r2SCAN+rVV10 gives monoclinic Cs1 P1 Se3 Te1 (No. 12) a band centre from the valence band top (filled shells, Te 5p) of -2.73 eV, an electrons per atom (filled shells, Se 4p) of 4.5 and a band centre from the valence band top (filled shells, Se 4p) of -2.50 eV. r2SCAN+rVV10 predicts that cubic Cl6 Cs2 Ge1 Sr1 (No. 225) has a band centre from the valence band top (filled shells, Cl 3p) of -2.29 eV. r2SCAN+rVV10 gives monoclinic Pm1 Se4 Tl2 Y1 (No. 10) a band centre from the valence band top (filled shells, Se 4p) of -2.62 eV. r2SCAN+rVV10 predicts that monoclinic As4 Ca3 In2 (No. 15) has a band centre from the valence band top (filled shells, As 4p) of -2.32 eV.